DFT results

| crystal | system | method | remark | formation energy (against CH4(g), H2O(g) and H2(g)) [eV] | change in adsorption energy from the clean surface (positive if weaker) [eV] |
|---|---|---|---|---|---|
| adsorbed CH2OH on Rh(111) with preadsorbed PF3 at 3.0 per nm² | 1.01 nm² surface supercell | r2SCAN+rVV10//rev-vdW-DF2 | the same calculation in rev-vdW-DF2 missed its lab check on clean surfaces; the slab's lower magnetic state isn't used | 0.76 | -0.11 |